{"compound": "gaseous Mo(OH)⁻", "system": "quintet, anion of: hydroxomolybdenum", "method": "ωB97X-D3(BJ)", "Hirshfeld charge on the Mo atom [e]": -0.61, "Hirshfeld charge on the hydroxo ligand [e]": -0.39, "Hirshfeld spin population on the Mo atom": 3.89, "Hirshfeld spin population on the hydroxo ligand": 0.11}
{"compound": "tetragonal (P42/nmc) phase of ZrO2 doped with Er on 6.25% of cation sites, with 1.56% of the O sites vacant for charge compensation", "system": "epitaxially strained to the (001) plane of the polar phase at 0% biaxial strain, in its own lowest-energy orientation, single Zr30Er2O63 SQS", "method": "PBEsol", "remark": "not checked against measurements; 4f levels left out", "theoretical band gap (counting any defect levels) [eV]": 4.0}
{"compound": "Cu(111) (clean surface)", "system": "dichlorobis(cyclopentadienyl)hafnium adsorbed on a full inhibitor layer of acetic acid (bound by AcOH → C2H3O2* + ½ H2; 6.7 per nm²), A = 1.48 nm² per cell", "method": "r2SCAN+rVV10", "remark": "not checked against measurements", "molecular adsorption energy (negative if bound) [eV]": -0.42}
{"compound": "InF3 bulk", "space_group": "R-3c", "system": "etch reaction InF3(s) + 2 CO(g) → InF3(CO)2(g)", "method": "ωB97M-V//r2SCAN+rVV10", "remark": "only r2SCAN+rVV10 has a lab check's verdict", "overall reaction energy per atom removed [eV]": 2.62}
{"compound": "reduced-density amorphous InGaZnO4 (ρ = 4.75 g cm⁻³)", "system": "In atom (neighbours O at 2.05, 2.12, 2.14 and 2.26 Å; H at 1.85 Å; nearest metal Zn at 3.09 Å; 1.85 Å from the defect) at an O vacancy holding one H (charge -1; as H on metal; the missing O was bonded to 2 In and 1 Ga; nearest metals Ga at 1.9 Å, In at 2.0 Å, In at 2.2 Å, Zn at 3.3 Å and Zn at 3.4 Å)", "method": "r²SCAN", "remark": "such values missed their lab check, which had only other elements; a learned potential made the glass; the structure isn't a minimum in HSE06; metals trap two of the electrons, and in HSE06 such forms are almost never as stable as charge +1", "quadrupole coupling C_Q of ¹¹⁵In [MHz]": 136, "field-gradient asymmetry η": 0.41}
{"compound": "clean TiN(100)", "system": "reaction MoO2Cl2 → MoO2Cl* + Cl* at a full inhibitor layer of 1,2,4-triazole (bound by triazole → C2H2N3* + ½ H2; 5.6 per nm²), in-plane cell area 1.78 nm², pressure of the gas 10 Pa", "method": "transition-state theory on rev-vdW-DF2//r2SCAN+rVV10", "remark": "not checked against measurements; with estimated vibrations", "log10 of the reverse rate constant in s⁻¹ (400 °C)": 2.1}
{"compound": "HCl-covered MgO(100) (5.7 HCl/nm², initially bare)", "system": "surface area of 1.41 nm² per cell", "method": "r2SCAN+rVV10", "remark": "a rebuilt layer, which a real surface needn't reach; from a provisional projection", "mean Cl-Mg ICOHP (added Cl bonded to 2 Mg) [eV]": -1.37, "mean Cl-Mg bond order ICOBI (added Cl bonded to 2 Mg)": 0.18}
{"compound": "monoclinic HfO2", "space_group": "P21/c", "system": "Te on O's site, on the O site with 4 Hf neighbours at a mean 2.20 Å, net spin 0 μB at charge +4 and 1 μB at charge +3", "method": "r²SCAN", "remark": "it has rearranged away from the named sites; one charge is never the lowest (negative U); an unsure charge correction; such values missed their lab check", "relaxation energy (charge +4, from the geometry of charge +3) [eV]": 1.47, "Huang Rhys factor (charge +4, from the geometry of charge +3)": 43, "effective phonon energy (charge +4, along the +4/+3 configuration coordinate) [meV]": 30, "relaxation energy (charge +3, from the geometry of charge +4) [eV]": 1.37, "Huang Rhys factor (charge +3, from the geometry of charge +4)": 48, "effective phonon energy (charge +3, along the +4/+3 configuration coordinate) [meV]": 24}
{"compound": "entrance-channel complex of the gas-phase GaF3 + SiH4 → Ga(SiH3)F2 + HF silylation", "system": "singlet state", "method": "PW6B95-D3(BJ)//ωB97X-D3(BJ)", "remark": "not checked against measurements", "enthalpy at 298 K relative to the separated reactants [kJ/mol]": -30.5}
{"compound": "m-ZrO2", "system": "Nb-H pair (Nb_Zr–H_i), charge -1, C1 symmetry, local vibrational mode: the highest of 3, mainly a stretch of Nb-H", "method": "HSE06 at r2SCAN's lattice", "harmonic wavenumber [cm-1]": 1747}
{"compound": "4H-SiC (space group P6₃mc) in which Al replaces 2.08% of the C atoms (1.0×10²¹ cm⁻³)", "system": "ordered neutral h-site dopants, 4 Si neighbors, undoped-host lattice (r2SCAN), site sym. 3m, w/o SOC", "method": "HSE06 on r2SCAN geometries", "remark": "not checked against measurements; another form is close in energy, and other methods may prefer it; the valence band edge is ill-defined", "theoretical mean energy of the majority-spin impurity band in the gap (above the valence band edge) [eV]": 0.84, "theoretical bottom of the majority-spin impurity band in the gap (above the valence band edge) [eV]": 0.77, "theoretical top of the majority-spin impurity band in the gap (above the valence band edge) [eV]": 0.94, "filling of the majority-spin impurity band in the gap [%]": 100, "share on Al of the majority-spin impurity band in the gap [%]": 19, "share on Al's neighbors of the majority-spin impurity band in the gap [%]": 29}
{"compound": "Zn in place of one Rh atom 2.2 Å below the Rh(111) surface", "method": "rev-vdW-DF2", "height of Zn above the clean surface's top atoms [Å]": -2.18, "displacement of Zn from the lattice site [Å]": 0.02, "distance from Zn to the nearest Rh [Å]": 2.65, "Bader charge of Zn [e]": 0.50, "largest displacement of a host atom [Å]": 0.02}